MgSr₂H₆ [P3̄m1, trigonal], (101̄0)-oriented surface, thickness t = 4.7 Å by PBE0@PBE => theoretical band gap 2.6 eV
In₃P₂As [Imm2, orthorhombic], (100)-oriented surface, thickness t = 4.2 Å by LDA => γ_surf 0.6 J/m²
orthorhombic NiSi [Pnma, orthorhombic], substitutional antimony on the silicon site, 1/16 substitution by r²SCAN+rVV10 (remark: doubtful: it includes the strain energy of another functional's geometry) => energy of substitution 1.6 eV
WGeSi [Ibam, orthorhombic], (100)-oriented surface, thickness t = 12.0 Å by r2SCAN (remark: doubtful: it includes the strain energy of another functional's geometry) => γ_surf 2.1 J/m²
NiPtFeMn [P4mm, tetragonal], (110)-oriented surface, thickness t = 11.4 Å by r2SCAN => density of electronic states g(E) within roughly 0.2 eV on either side of the Fermi level 0.614 states/eV per atom, spin polarisation of the electronic states near the Fermi level -44.13 %, maximum spin magnetic moment on a single atom 4.122 μ_B
MoWB₄ [R3m, rhombohedral], (112̄0)-oriented surface, thickness t = 7.5 Å by PBE (remark: doubtful: it includes the strain energy of another functional's geometry) => γ_surf 3.1 J/m²
InSc₄N₅ [C2/m, monoclinic], (100)-oriented surface, thickness t = 9.2 Å by PBE (remark: doubtful: it includes the strain energy of another functional's geometry) => γ_surf 3.1 J/m²
Si5C3 [P-43m] by PBEsol => compression modulus 165 GPa